crystal & symmetry & functional & near-Fermi-level density of states (DOS, window half-width ≈ 0.2 eV) [states/eV per atom] \\
\hline
Sn4C3Ge & P3m1 & rev-vdW-DF2 & 0.221 \\